DFT results

monolayer GaTe on TaC(100) by r²SCAN+rVV10 with HSE06 band edges (remark: this method failed a lab check: a barrier's change between two contacts, against spectra) => barrier height ΦBn 0.324 eV, barrier height ΦBp 1.80 eV
face-centered cubic Pt(100)/cubic C(100) interface by r²SCAN+rVV10 with HSE06 band edges (remark: this method failed a lab check: a barrier's change between two metals on one substrate) => barrier height ΦBn 4.39 eV, barrier height ΦBp 0.910 eV; vs experimental value: Pt on C (diamond): Schottky barrier for holes 2 eV (film, oxidised surface, B-doped CVD layer)
orthorhombic TiSi(001)/tetragonal HgCdTe₂(100) [zincblende (110)] interface by r²SCAN+rVV10 with HSE06 band edges (remark: this method failed a lab check: a barrier's change between two metals on one substrate) => barrier height ΦBn -0.394 eV, barrier height ΦBp 0.826 eV
cubic V₃Sn(100)/hexagonal CdS(112̄0) interface by r²SCAN+rVV10 with HSE06 band edges (remark: this method failed a lab check: a barrier's change between two metals on one substrate) => barrier height ΦBn 0.224 eV, barrier height ΦBp 1.97 eV
tetragonal Hf₃Si₂(100)/orthorhombic CaCl₂(010) interface by r²SCAN+rVV10 with HSE06 band edges (remark: this method failed a lab check: a barrier's change between two metals on one substrate) => barrier height ΦBn 1.86 eV, barrier height ΦBp 5.18 eV
VSe₂/single-layer PdS₂ by r²SCAN+rVV10 with HSE06 band edges (remark: this method failed a lab check: a barrier's change between two contacts, against spectra) => barrier height ΦBn 1.15 eV, barrier height ΦBp 1.09 eV
amorphous Nb₀.₉Zr₀.₁O₂.₄₅ deposited on 4H-SiC by r²SCAN with hybrid band edges (remark: a learned potential made the glass; this method failed a lab check: barrier for electrons) => electron barrier height -0.155 eV
Pm-3m MgAg(110) on I4mm BaSrTi2O6(100) [perovskite (110)] by r²SCAN+rVV10 with HSE06 band edges (remark: this method failed a lab check: a barrier's change between two metals on one substrate) => barrier height ΦBn 0.0918 eV, barrier height ΦBp 3.21 eV
face-centered cubic Al(100)/orthorhombic TaVO₅(100) interface by r²SCAN+rVV10 with HSE06 band edges (remark: this method failed a lab check: a barrier's change between two metals on one substrate) => barrier height ΦBn 0.0160 eV, barrier height ΦBp 3.48 eV
hexagonal AuSn(0001)/orthorhombic AlGaN₂(100) [wurtzite (11-20)] interface by r²SCAN+rVV10 with HSE06 band edges (remark: this method failed a lab check: a barrier's change between two metals on one substrate) => barrier height ΦBn 1.79 eV, barrier height ΦBp 2.60 eV
RuAl(110) on LaOCl(001) (matlockite structure) by r²SCAN+rVV10 with HSE06 band edges => barrier height ΦBn 1.79 eV
face-centered cubic Al(100)/orthorhombic Sb₂Se₃(100) interface by r²SCAN+rVV10 with HSE06 band edges (remark: this method failed a lab check: a barrier's change between two metals on one substrate) => barrier height ΦBn 0.962 eV, barrier height ΦBp 0.379 eV
Ti(0001) on BaF2(111) (fluorite structure) by r²SCAN+rVV10 with HSE06 band edges => barrier height ΦBn 1.81 eV
fcc Cu(111)/triclinic Ca₂V₂O₇(001) interface by r²SCAN+rVV10 with HSE06 band edges (remark: this method failed a lab check: a barrier's change between two metals on one substrate) => barrier height ΦBn 0.800 eV, barrier height ΦBp 3.71 eV
P6/mmm HfB2(11-20) on Pm-3m KMgF3(100) by r²SCAN+rVV10 with HSE06 band edges (remark: this method failed a lab check: a barrier's change between two metals on one substrate) => barrier height ΦBn 3.78 eV, barrier height ΦBp 6.02 eV
hexagonal Hf₃Al₃C₅(0001)/tetragonal AgGaSe₂(101) interface by r²SCAN+rVV10 with HSE06 band edges (remark: this method failed a lab check: a barrier's change between two metals on one substrate) => barrier height ΦBn 0.0419 eV, barrier height ΦBp 1.35 eV